r2SCAN predicts that W₂CoIn [I4/mmm] has a density of 13.49 g/cm³, a cohesive energy of 5.68 eV/atom and a states at Fermi level of 0.402 per eV per atom.
r2SCAN predicts that AlTi₂N₃ [P4/nmm] has a density of 4.99 g/cm³, an energy above competing phases of 109 meV/atom, a cohesive energy of 6.28 eV/atom and a states at Fermi level of 0.32 per eV per atom.